DFT results

Compound  System  Functional  Remark  Result
Ga on Hf's site near the interface of amorphous HfO2 on amorphous InGa3Zn2O8  1.9 Å into the amorphous HfO2 from interface 1, at a site bonded to 6 O  HISS  one site in one model; involves a charge at which the stack's own anions bond to each other; not converged with the cell's size; the same calculation in HSE06 missed its lab check  +1/-1 CTL referenced to the VBM of amorphous InGa₃Zn₂O₈ 2.32 eV
Al-site Zn near the a-Al₂O₃/a-InGa₃Zn₂O₈ interface  2.0 Å into the amorphous Al2O3 from interface 2, at a site bonded to 4 O  HSE06 hybrid DFT  one site in one model; a metastable level; involves a charge at which the stack's own anions bond to each other; not converged with the cell's size; this method missed its lab check  +1/0 CTL referenced to the VBM of amorphous InGa₃Zn₂O₈ 1.65 eV; Ec − E(+1/0), amorphous InGa₃Zn₂O₈ 1.21 eV; +1/0 CTL referenced to the VBM of amorphous Al₂O₃ 1.31 eV; Ec − E(+1/0), amorphous Al₂O₃ 4.13 eV